Calculated properties

AlCsS2 (C2/c) by r2SCAN+rVV10 -> ρ 3.36 g/cm^3, ΔE vs. competing phases -74 meV per atom, atomization energy per atom 4.23 eV per atom
scheelite-type TcAgO4 by r2SCAN+rVV10 -> ρ 5.69 g/cm^3, ΔE vs. competing phases -166 meV per atom, atomization energy per atom 4.78 eV per atom
Ba5Sb2O2 (Ima2) by r2SCAN+rVV10 -> ρ 5.13 g/cm^3, ΔE vs. competing phases 38 meV per atom, atomization energy per atom 4.49 eV per atom
beta-Mg2Si by r²SCAN -> ρ 2.01 g/cm^3, ΔE vs. competing phases -87 meV per atom, atomization energy per atom 2.90 eV per atom; vs experimental value: density = 2 g/cm³ (300 K, X-ray)
AgLiGeF6 (P-31c) by r²SCAN -> ρ 4.29 g/cm^3, ΔE vs. competing phases 7 meV per atom, atomization energy per atom 4.02 eV per atom
Bi3Ba (Pm-3m) by r2SCAN+rVV10 -> ρ 9.52 g/cm^3, ΔE vs. competing phases 47 meV per atom, atomization energy per atom 3.03 eV per atom, total DOS at the Fermi energy 0.51 per eV per atom
Sc2GeSe (Cmcm) by r²SCAN -> ρ 5.08 g/cm^3, ΔE vs. competing phases 39 meV per atom, atomization energy per atom 5.00 eV per atom, total DOS at the Fermi energy 0.40 per eV per atom
Nb2TiO6 (P321) by r²SCAN -> ρ 5.42 g/cm^3, ΔE vs. competing phases 49 meV per atom, atomization energy per atom 6.77 eV per atom
HfSi2 (P6222) by r²SCAN -> ρ 8.11 g/cm^3, ΔE vs. competing phases 113 meV per atom, atomization energy per atom 5.72 eV per atom, total DOS at the Fermi energy 0.33 per eV per atom; vs experimental value: HfSi2 (Cmcm): density = 7.98 g/cm³ (theoretical (fully dense))
Ba2ZnS3 (Pnma) by r2SCAN+rVV10 -> ρ 4.57 g/cm^3, ΔE vs. competing phases -26 meV per atom, atomization energy per atom 4.54 eV per atom; vs experimental value: density = 4.52 g/cm³ (orthorhombic, calculated from lattice parameters)
CaGaO4B (Ccc2) by r²SCAN -> ρ 3.26 g/cm^3, ΔE vs. competing phases 10 meV per atom, atomization energy per atom 5.92 eV per atom
BeZnTe2 (I-42d) by r²SCAN -> ρ 5.38 g/cm^3, ΔE vs. competing phases 7 meV per atom, atomization energy per atom 2.96 eV per atom